hexagonal Cu₂WO₆ (P6₃/mcm, #193) by r2SCAN => formation energy -1.12 eV per atom